Simulation summary

When intact adsorbed TiCl4 on HfO2(-111) (monoclinic, fluorinated, F coverage 18.3 nm⁻²) (surface coverage 0.76 nm⁻²) is calculated with r²SCAN on r²SCAN+rVV10 geometries (remark: the surface is metastable, as it has a lower form; partly dissociated, with a bond stretched by over 18%; a bond of the surface opens), the adsorbate-induced VL shift vs. the surface before adsorption is 0.19 eV.

We ran r²SCAN on r²SCAN+rVV10 geometries on intact adsorbed AlCl3 on β-Si3N4 (0001) facet functionalized with OH at 6.0/nm² and NH at 6.0/nm² (surface coverage 0.67 nm⁻²) (remark: the surface is metastable, as it has a lower form; a bond of the surface opens) and found that its adsorbate-induced VL shift vs. the surface before adsorption is 0.44 eV.

When intact adsorbed HBr on F-covered AlN(0001) (3 F per 4 topmost Al) (surface coverage 1.00 nm⁻²) is calculated with r²SCAN on r²SCAN+rVV10 geometries (remark: the slab has an unscreened polarization field; at best metastable, as a reacted form is lower; a bond of the surface opens), the adsorbate-induced VL shift vs. the surface before adsorption is 0.61 eV.

When the adsorbed product of the step Ni(CO)4 → Ni(CO)3* + CO on silanol-terminated SiO2 (α-cristobalite, (101) face) with 4.9 single ≡Si–OH sites per nm² (surface coverage 0.61 nm⁻²) is calculated with r²SCAN on r²SCAN+rVV10 geometries (remark: the product may have lower forms), the adsorbate-induced VL shift vs. the surface before adsorption is 0.06 eV.

We ran r²SCAN on r²SCAN+rVV10 geometries on intact adsorbed WF6 on bare a-Al2O3 (surface coverage 0.90 nm⁻²) (remark: one small patch, and a learned potential made the glass; partly dissociated, with a bond stretched by over 18%; at best metastable, as a reacted form is lower) and found that its adsorbate-induced VL shift vs. the surface before adsorption is 0.36 eV.

When the adsorbed product of the step O-H* + ZnEt2 → O-ZnEt* + C2H6 on Ge(100)-(2×1), with one OH and one H on each dimer, and every OH on the same side of the row (coverage 0.78 per nm²) is calculated with r²SCAN on r²SCAN+rVV10 geometries (remark: the product may have lower forms), the adsorbate-induced VL shift vs. the surface before adsorption is -0.07 eV.